Calculated properties

compound, space group, case, method, remark, result
a-Al2O3 slab with 7.2 surface OH per nm², -, "reaction O-H* + B2H6 → O-B2H5* + H2, 1.11 nm² cell", rev-vdW-DF2//r2SCAN+rVV10, not checked against measurements; one patch of a glass that a learned potential made; other bonds change too; the slab has a lower form, "ΔE_rxn (separated reactants → adsorbed products) -0.70 eV; ΔE, separated reactants → separated products -0.61 eV; byproduct desorption energy, E_des 0.09 eV"
Cu, Fm-3m, vacancy of Cu, DFT (PBEsol), this method missed its lab check, relaxation volume -3.9 Å^3; slope of the defect formation energy versus biaxial strain in the (111) plane (tensile positive) 52 meV/%; formation energy change per unit tensile strain under [100] uniaxial stress 7 meV/%
CCHCO adsorbed on Mo(110), -, -, rev-vdW-DF2, -, "d_min(C–Mo), adsorbate C to surface Mo 2.08 Å; d_min(O–Mo), adsorbate O to surface Mo 2.10 Å; r_max(C–C), adsorbate-internal bonds 1.46 Å; C-H bond length of the adsorbed species 1.10 Å; C-O bond length of the adsorbed species 1.38 Å"
isolated neutral Zn–Ta diatomic system, -, "lowest electronic state found, classical scattering by the repulsive part of the potential, Zn striking Ta at rest, by laboratory energy", scalar-relativistic r2SCAN, not checked against measurements, Sn(E = 136 eV) 230 eV Å²; Sn(E = 408 eV) 442 eV Å²; Sn(E = 1361 eV) 849 eV Å²; Sn(E = 4084 eV) 1440 eV Å²
α-cristobalite SiO2(101) with 4.9 single silanols per nm², -, "reaction O-HfCl3* + OH → O-HfCl2(OH)* + Cl (ligand's substitution by a radical; following O-H* + HfCl4 → O-HfCl3* + HCl; the grafted Hf is bonded to one O and one OH of the surface), 1.63 nm² cell", RPBE//r2SCAN+rVV10, not checked against measurements; a lower path may exist; the saddle may be that of another motion, "relative energy of the transition state (zero = separated reactants) -0.55 eV; energy barrier of the reverse surface reaction, from adsorbed products -0.03 eV"
gaseous SiF(OH)3, -, name: fluorotrihydroxysilane, ωB97X-D3(BJ), -, zero-point energy 1.266 eV; lowest vibrational frequency in the harmonic approximation 176 1/cm; highest ν_harm 3937 1/cm
"ZnO (hexagonal, P63mc) with 6.25% Se occupancy on the O site (2.6×10²¹ cm⁻³)", -, "periodic array of neutral dopants, at the undoped r2SCAN lattice, no spin-orbit coupling", r2SCAN meta-GGA, not checked against measurements; the valence band edge is ill-defined, change in energy with doping of the lowest level arising from valence band edge splitting -0.095 eV; lowest-sublevel spectral weight of the split valence band edge Ev 53 %; valence band edge shift due to doping (second split component from the bottom) 0.662 eV; spectral weight w of the second-lowest-lying state split from the VB edge 30 %
non-crystalline In–Ga–Zn oxide with [In]:[Ga]:[Zn] = 5:1:3, -, "In atom (bonded to 5 O; 2.98 Å from the defect) at an O vacancy holding one H (charge +1; as H on metal; the missing O was bonded to 1 Ga and 2 Zn; nearest metals Ga at 1.9 Å, Zn at 2.0 Å, Zn at 2.3 Å, In at 3.0 Å and Ga at 3.4 Å)", HSE06 on r2SCAN geometries, "such values missed their lab check, which had only other elements; a learned potential made the glass", C_Q(¹¹⁵In) 287 MHz
cluster of 6 Ta atoms on a MoS2 monolayer, -, lowest heaped or upright form, r2SCAN+rVV10, -, "shortest Ta-Ta distance in the cluster 2.37 Å; minimum distance to surface S atoms 2.29 Å; net atomic charge summed over the cluster, Bader method 3.39 e; cluster-projected net spin moment, Hirshfeld scheme 1.0 Bohr magnetons; cluster/support interaction energy with the isolated cluster kept at its adsorbed geometry (positive for attraction) 8.98 eV"
hydrolytic cleavage of the hafnium–oxygen bond of the HfO2 model compound Hf(OH)2F-OHf(OH)3 by H3O⁺ in aqueous acid, -, "3 further explicit waters, etchant at 1 mol/L, hydrolysis", PBE0-D3(BJ)/SMD//B3LYP-D4, "this method missed its lab check; the change with temperature is unreliable; the metal has fewer neighbors than in many solids, so may react far more easily than its film; the metal may hold too few waters; ωB97M-V's barriers on metals are below measured ones; forms with a further bridge, which can be much lower, were left out", log10 of the per-bond transition state theory rate in s⁻¹ at 80 °C in 1 M etchant 4.1; log10 of the per-bond transition state theory rate in s⁻¹ at 160 °C in 1 M etchant 5.5
gaseous Se2, -, name: diselenium, ωB97M-V//ωB97X-D3(BJ), -, "energy of the relaxed cation relative to the cation at the neutral geometry -0.09 eV; E(anion, optimized) − E(anion, neutral geometry) -0.14 eV"
Si(100)(2×1) with H–Si–Si–H dimers after taking up 3.4 × 10¹⁴ HCl/cm², -, "recoil ejection of SiCl3 from the surface, kick along the outward normal to the group SiCl3 as a whole, which has 1 Si-Si bond to the surface and whose Si lies 1.19 Å below the highest atom, 1.18 nm² cell at 0 K", r2SCAN meta-GGA, this method missed its lab check on differences between elements' cohesive energies, unrelaxed removal energy of neutral SiCl3 (all atoms fixed) 2.91 eV
wurtzite Al0.75Sc0.25N with Hf on 4.17% of the cation sites and C on 4.17% of the anion sites, -, "stress-free, one quasi-random Al34Sc12Hf2C2N46 cell", DFT-LDA, the same calculation in r2SCAN+rVV10 missed its lab check, thickness coupling coefficient kt² 23.4 %
bare TiN(100) surface, -, "surface Ti atom (bonded to 5 N, and to O of the adsorbate; 0.1 Å below the adsorbate-free surface's top heavy atom; one of 2 alike) beside reacted CF3COOH (split into C2F3O2 (on Ti) and H (on N)), coverage 0.86 per nm²", RPBE ΔSCF on r2SCAN+rVV10 geometries, "its lab check passed, but had no case like this; its calibration, in a metal, may not carry over; other products may be lower", binding energy Eb of the titanium 2p3/2 level with respect to the Fermi energy after calibration to one experimental line 454.93 eV
gas-phase dissociation SnF(dmamp) → Sn(dmamp) + F, -, dmamp: 1-dimethylamino-2-methyl-2-propoxo, B2GP-PLYP-D3(BJ)//ωB97X-D3(BJ), not checked against measurements, dissociation energy at 0 K 5.47 eV
gas-phase formation of Hf(CH3O)3(CH3) and Al(CH3O)(CH3)2 from Hf(CH3O)4 and Al(CH3)3 via ligand exchange, -, -, CCSD(T)//ωB97X-D3(BJ), not checked against measurements, enthalpy change of the reaction at 298 K 23.3 kJ/mol